Computed values

formula & case & functional & q_B(reacting C, TS) from Bader charge analysis [e] & q_B(reacting H, TS) from Bader charge analysis [e] \\
\hline
clean (110) facet of W & reaction C2F3O* + H2O → C2HF3O + OH* at a full inhibitor layer of CF3COOH (bound by CF3COOH → C2OF3* + O* + ½ H2; 3.4 per nm²), 1.48 nm² supercell & r2SCAN+rVV10 & -0.23 & 0.49 \\
clean (0001) facet of Ru & reaction Ru(EtCp)2 → C14H17Ru* + H* (by C-H scission; Ru(EtCp)2 = bis(ethylcyclopentadienyl)ruthenium) at a full inhibitor layer of pinacolborane (bound by HBpin → BC6H12O2* + ½ H2; 2.5 per nm²), 1.57 nm² supercell & r2SCAN+rVV10 & -0.17 & -0.05 \\